Simulation summary

[PBEsol on HSE06 geometries] MgO (magnesia), (Ga_Mg–Na_Mg) defect complex, charge -1, spin 1/2, about C2v symmetry, nucleus: Mg with 6 O at 2.05 to 2.11 Å, 4.24 Å from the atom with the most spin, mean of 2 alike (remark: this charge is never the stable one): quadrupole coupling eQVzz/h of ²⁵Mg = -1.71 MHz, net spin on the atom (in its Voronoi cell) = 0.010 electrons
[PBEsol (partly with r2SCAN force constants) + T-matrix and Boltzmann transport] ZnO (zinc(II) oxide), Cr_Zn, 1 × 10^20 defects per cm^3, each with charge +1 and 3 unpaired electrons, no scattering by free carriers, mean over crystal directions (remark: the same calculation in r2SCAN missed its lab check on dopants that give free carriers; the defect's scattering is probably a little low; leaves out scattering by the defect's spin or reorientation; the force constants are rough; sensitive to a small gap between the defect's levels): reduction of the lattice thermal conductivity at 300 K = 38 %, added thermal resistivity at 300 K = 13 m K/kW
[r2SCAN molecular dynamics] OH-terminated α-Al2O3(0001) with 15.3 bridging OH per nm², recoil ejection of Al from the surface, kick along the outward normal to the Al atom, which has 6 Al-O bonds to the surface and lies 1.76 Å below the highest atom, 1.37 nm² cell at 0 K, one trajectory after a recoil of 8.111 eV, the departing fragment being the kicked atoms with any ligands that hung on them, less any that have broken away (remark: may be off, as the trajectory didn't conserve energy well): magnetic moment within the departing fragment's atomic spheres (at 7.47 fs) = 0.00 μB, magnetic moment within the departing fragment's atomic spheres (at 17.02 fs) = 0.00 μB, magnetic moment within the departing fragment's atomic spheres (at 30.7 fs) = 0.00 μB, magnetic moment within the departing fragment's atomic spheres (at 54.94 fs) = 0.00 μB, magnetic moment within the departing fragment's atomic spheres (at 96.93 fs) = 0.00 μB, magnetic moment within the departing fragment's atomic spheres (at 127.67 fs) = 0.00 μB
[DFT-r2SCAN] cubic InP (indium(III) phosphide) (F-43m), Ge_In at the perfect screw dislocation, Burgers vector 1/2⟨110⟩, line along ⟨110⟩, core structure: glide set, reconstructed with a double period, one defect per 16.7 Å of line (remark: not checked against measurements): transition level above the bulk valence band (+1/0, at the core) = 0.85 eV, transition level above the bulk valence band (0/-1, at the core) = 0.89 eV
[r2SCAN on HSE06 geometries] tetragonal ZrSiO4 (zirconium orthosilicate) (I4_1/amd), (Y_Zr–V_O) defect complex, charge 0, spin 1/2, about Cs symmetry, nucleus: Zr with 7 O at 2.08 to 2.25 Å, 3.14 Å from the atom with the most spin (remark: this charge is never the stable one; the isotropic part lacks core polarization; in a test radical the isotropic part was over 25% off the all-electron value): axial ⁹¹Zr hyperfine coupling b (A∥ = a + 2b) = -2.75 MHz
[r2SCAN on HSE06 geometries] rutile stannic oxide, (F_O–In_Sn) defect complex, charge +1, spin 1/2, about Cs symmetry, nucleus: In with 5 O at 2.06 to 2.29 Å and 1 F at 2.32 Å, part of the defect, 2.29 Å from the atom with the most spin: quadrupole coupling eQVzz/h of ¹¹⁵In = 244 MHz, net spin on the atom (in its Voronoi cell) = -0.005 electrons
[DFT (LDA)] cubic zinc-blende GaN with 4.17% of the cations substituted by Sr and 4.17% by Sn, stress-free, Ga44Sr2Sn2N48 SQS supercell, one configuration (remark: not checked against measurements): lattice constant a = 4.516 Å
[HSE06 on r2SCAN geometries] La interstitial in a-GeO2, q = +1 e, averaged over the simulation cells (remark: not checked against measurements; a learned potential made the glass; a lower path may be missing): barrier to migrate 10 Å from its lowest site = 3.32 eV
[DFT-HSE06] GaAs (gallium(III) arsenide), Cr_Ga, q = 0, S = 3/2, approximately C_3v symmetry: net spin on all the As atoms = -0.62 electrons, net spin on all the Cr atoms = 3.57 electrons, net spin on all the Ga atoms = 0.05 electrons
[DFT-r2SCAN] a-Ga-Zn-O (cation ratio Ga:Zn = 2:1), O atom (bonded to 2 Ga and 1 Zn; 3.39 Å from the defect) at an O vacancy holding one H (charge -1; as H on metal; the missing O was bonded to 3 Ga; nearest metals Ga at 1.2 Å, Ga at 1.8 Å, Ga at 2.8 Å, Ga at 2.9 Å and Zn at 3.5 Å) (remark: such values missed their lab check; a learned potential made the glass; metals trap two of the electrons): quadrupole coupling C_Q of ¹⁷O = 5.56 MHz, field-gradient asymmetry η = 0.40
[rev-vdW-DF2 + harmonic transition-state theory] outward diffusion of C at the Si-terminated MnP-type RhSi(011) surface, b shortest, c longest axis, 1.3 C atoms/nm², from the most stable site 2.15–4.3 Å below the surface to the most stable one up to 2.15 Å below (remark: not checked against measurements; a whole plane shifted sideways, so it may depend on the slab's size): log10 of the rate constant in s⁻¹ (200 °C) = 1.3, log10 of the rate constant in s⁻¹ (300 °C) = 3.4, log10 of the rate constant in s⁻¹ (400 °C) = 4.9
[transition-state theory on RPBE with r2SCAN+rVV10's prefactor] isolated Ag(ads) on biaxially strained W(110) (ε = −1.5%, compressive) (remark: not checked against measurements): rate per path of hopping in the easiest direction (25 °C) = 1.3e+09 s⁻¹, rate per path of hopping in the easiest direction (100 °C) = 4.6e+09 s⁻¹, rate per path of hopping in the easiest direction (250 °C) = 1.9e+10 s⁻¹